Simulation summary

Compound & Functional & Remark & Minimum Ni(ads)-Ni(surf) bond distance [Å] & Closest C(ads)–Ni(surf) contact [Å] & Maximum Ni-O bond length within the adsorbate [Å] & Intramolecular C–O bond length of the adsorbed species [Å] \\
\hline
adsorbed Ni(CO)$_{3}$ on Ni(111) & rev-vdW-DF2 & some starts fell apart, so it may be short-lived & 2.40 & 1.92 & 2.20 & 1.22 \\